First-principles data

Crystal; Symmetry; Functional; Input longitudinal modulus for the AMSET calculation [GPa]
Cu2MgIn2S5; Cm; strained cells' stresses (r2SCAN); 103